Simulation summary

tetragonal calcium manganese germanide CaMn2Ge2 (I4/mmm, No. 139), (100) facet, 3.9 Å film
functional: GGA-PBE
magnetic moment: 1.3 μ_B/atom

trigonal In2PSb (P3m1, No. 156)
functional: GGA-PBEsol
heat of formation: -0.1 eV atom⁻¹

2H-silicon carbide (P63mc, No. 186), (10-10) facet, 13.3 Å film, hydrogen-capped
functional: HSE06@PBE
calculated band-gap energy: 3.6 eV
experiment: bulk SiC (2H, P63mc): band gap = 3.3 eV

cubic arsenic (As) (Pm-3m, No. 221)
functional: GGA-PBE
near-Fermi-level density of states (DOS, window half-width ≈ 0.4 eV): 0.437 states/eV per atom
shear modulus (VRH average): 36.19 GPa
VRH Young's modulus: 94.09 GPa
c11: 167.9 GPa
c12: 33.74 GPa
c44: 23.32 GPa
experiment: As (R-3m): Young's modulus = 75.8 GPa

rock-salt lead selenide (Fm-3m, No. 225), (001) facet, 9.2 Å film
functional: HSE03
EA: 3.5 eV
experiment: PbSe (Fm-3m): electron affinity = 4.2 eV

PbHgSe2 (R3m), sheet, 2 layers
functional: DFT-LDA
remark: doubtful
ionization energy: 5.4 eV

CdCl2-type magnesium chloride, under +2% of biaxial strain in the (0001) plane
functional: HSE06@PBE
calculated maximum gap around the Fermi energy: 6.667 eV
calculated E_gap (HOMO-LUMO): 6.667 eV
experiment: unstrained MgCl2 (R-3m): band gap = 9.2 eV

gamma-zirconium monohydride (P42/mmc, No. 131), (101) facet, 8.2 Å film
functional: PET-MAD-S 1.6 (machine-learned potential)
γ_surf: 1.6 J m⁻²

monoclinic cobalt monogermanide, (100) facet, 16.9 Å film
functional: r²SCAN
vacuum work function: 4.5 eV

rhombohedral indium aluminum oxide InAlO3 (R32, No. 155), germanium incorporated on the indium sublattice (Ge_In), 1 in 8
functional: PBE+D3(BJ)
remark: doubtful: it includes the strain energy of another functional's geometry
ΔE_sub: 1.4 eV

Cu2GaAlO4 (P-3m1), neutral Cu vacancy, 32-atom cell, from the pure elements
functional: AM05
remark: doubtful: it includes the strain energy of another functional's geometry
energy of formation: 1.2 eV

cubic aluminum nitride (AlN) (Fm-3m, No. 225)
functional: HSE
calculated maximum gap around the Fermi energy: 6.068 eV
calculated E_gap (HOMO-LUMO): 6.068 eV
experiment: AlN (2H, P63mc): band gap = 6.2 eV (direct)